Simulation summary

formula & symmetry & method & average volume per atom [Å³ per atom] \\
\hline
NiCo6Ge & P-6m2, hexagonal & r2SCAN & 11.0 \\